Compound & System & Functional & Remark & TS energy shift, covered minus clean surface, gas-referenced [eV] \\
\hline
reaction Ru(chd)(CO)3* → Ru(CO)3* + chd* on Ru(0001) precovered with 7.5 NH per nm² & 1.59 nm² cell, chd: 1,3-cyclohexadiene & optB88-vdW//rev-vdW-DF2 & the same calculation in rev-vdW-DF2 missed its lab check on clean surfaces' barriers; only an estimate, as no saddle converged; the clean surface's value is doubtful & 0.95 \\
*SiF₄ → *SiF₃ + *F on Mo(110) predosed with silicon to 14.3 atoms nm⁻² & supercell area of 1.12 nm² & optB88-vdW//rev-vdW-DF2 & the same calculation in rev-vdW-DF2 missed its lab check on clean surfaces' barriers; the clean surface's value is doubtful; it binds differently on the clean surface & 0.72 \\